1. a-SiO2 functionalized with OH at 4.1 groups/nm², C atom (in C4H13N2Si; bonded to 3 H and N; one of 4 alike) of the adsorbed product of the step O-H* + SiH(NMe2)3 → O-SiH(NMe2)2* + HNMe2, coverage 0.69 per nm²: PBEsol ΔSCF on r2SCAN+rVV10 geometries (remark: not checked against measurements; one small patch, and a learned potential made the glass; the surface is metastable, as it has a lower form; the product may have lower forms) shift in carbon 1s binding energy from that of carbon bonded to 3 H and N in tris(dimethylamino)silane vapour 0.12 eV
2. monoclinic HfO2 (space group P2_1/c, monoclinic), Mg(Hf)-Ti(Hf), net spin 0 μB at charge 0 and 1 μB at charge -1, in a metastable form at charge 0: HISS (remark: may be a broken-symmetry spin state; one charge is never the lowest (negative U); this method missed its lab check) transition level ε(0/-1) measured from the VBM 1.16 eV, transition level ε(0/-1) measured down from the CBM 5.42 eV